DFT (PBEsol) run on Ti3Ru2Fe in P4/mmm finished: density of states within about 0.2 eV of the Fermi level = 0.324 states/eV per atom